Within PBE, PdNiSi$_2$ (palladium nickel silicide) (Pmn2$_1$) (remark: without LO-TO splitting) is found to have a highest Γ-point phonon frequency of 417 cm⁻¹.
Within PBE+D3, the (0001) facet of tin dioxide (SnO$_2$) (P3$_2$21) (film 10.6 angstroms in thickness) (remark: doubtful: it includes the strain energy of another functional's geometry) is found to have a surface formation energy of 0.6 J/m2.
Hf2NbZr3C3N3 (P31m) was studied in RPBE, where its density of states within about 0.4 eV of the Fermi energy equals 0.311 states/eV per atom.
A 2D sheet of molybdenum trioxide-II (P2$_1$/m) (2L) was studied in rev-vdW-DF2, where its cleavage energy E$_{cl}$ equals 0.3 J/m2.
Substitutional Re on the W site (Re$_\text{W}$) in ZrWS$_3$Se (P3m1) (substituted fraction x = 1/4) was studied in r2SCAN (remark: doubtful: it includes the strain energy of another functional's geometry), where its energy of substitution equals 1.4 eV.
Within r2SCAN, a (010) surface slab of Fe$_3$Co intermetallic (parent-cubic {110} orientation, thickness of about 8 Å, with replacement of the outermost cobalt by palladium) is found to have a total magnetic moment per atom of 2.4 μB per atom.
Within r2SCAN, the (110) surface of RuCoAl2 (P4/mmm) (4.1 Å film) is found to have a calculated band gap E$_g$ of 0.0 eV.
The (11$\bar{2}$0) facet of CdHgSe$_2$ (cadmium mercury selenide) (P3m1) (film 6.6 angstroms in thickness) was studied in HSE06, where its ionization energy equals 6.3 eV.